Calculated properties

adsorbate-free Cu(111), one impact of a neutral 25 eV F atom, normal incidence, aim line 0.71 Å off one topmost Cu and 1.90 Å off a second topmost Cu, 0 K by r²SCAN molecular dynamics (remark: not checked against measurements; one trajectory, not a mean) → kinetic energy of the reflected F 7.26 eV, share of its energy that the reflected F keeps 29.0 %, exit angle of the reflected F (from the normal) 73 degrees, scattering angle of the reflected F (from its incident direction) 107 degrees